First-principles data

With r2SCAN+rVV10, we obtain for a surface Ti atom (bonded to 6 O; 1.5 Å below the adsorbate-free surface's top heavy atom) beside intact adsorbed SiF4 on hydroxylated anatase TiO2(001), with 4.7 terminal OH per nm² (coverage 0.78 per nm²) (remark: the real surface's full reconstruction is left out) a min. Ti-O bond distance of 1.81 Å and a distance from Ti to its farthest bonded O neighbor of 2.16 Å.